Computed values

## amorphous In-Zn oxide (In:Zn = 1:3), In atom (neighbours O at 2.10, 2.19, 2.20, 2.21 and 2.37 Å; nearest metal Zn at 3.02 Å; 2.1 Å from the defect) at an O vacancy holding one H (charge 0; as H on metal; the missing O was bonded to 1 In and 3 Zn; nearest metals Zn at 1.6 Å, In at 2.1 Å, Zn at 2.1 Å, Zn at 2.1 Å and Zn at 3.1 Å)
HSE06 on r2SCAN geometries results
remark: a learned potential made the glass; it may ionize in a larger cell; this form is never the stable one in HSE06
net s spin on the atom (in its PAW sphere): 0.033 electrons
net p spin on the atom (in its PAW sphere): 0.022 electrons
net d spin on the atom (in its PAW sphere): 0.006 electrons